DFT results

* surface reaction CH₃CHC_ads → CH₂CHC_ads + H_ads on single-crystal Ru(10-15): optB88-vdW//rev-vdW-DF2 (remark: not checked against measurements) ΔE_rxn (species adsorbed separately) -0.55 eV
* otherwise clean Si(001)-2x1 strained in plane by −3.0%, reaction SiH3* → SiH2* + H* (decomposition of an adsorbed fragment; the group's H moves to a surface Si atom that is three or more bonds from its site, and its Si atom bonds to a surface Si atom that is two bonds from its site) at the two atoms of one dimer (Si-SiH3 and Si-H), surface supercell of 2.22 nm²: HSE06-D3(BJ)//r2SCAN+rVV10 (remark: not checked against measurements) reaction energy into the product at the optimal site identified -0.92 eV
* bare Mo(110) slab, reaction MoCl5 → MoCl4* + Cl* at a full inhibitor layer of hexafluoroacetylacetone (enol) (bound by Hhfac → C5HO2F6* + ½ H2; 2.6 per nm²), supercell area of 1.54 nm²: optB88-vdW//r2SCAN+rVV10 (remark: not checked against measurements; its electronic state is in doubt) ΔE, separated reactants → adsorbed products -0.74 eV
* surface reaction Al(N(CH₃)₂)I2(ads) → AlI₂(ads) + N(CH₃)₂(ads) on the Al termination of Al₃Ti(110): rev-vdW-DF2 (remark: this method puts whole depositions too far uphill) ΔE_rxn (species adsorbed separately) 0.19 eV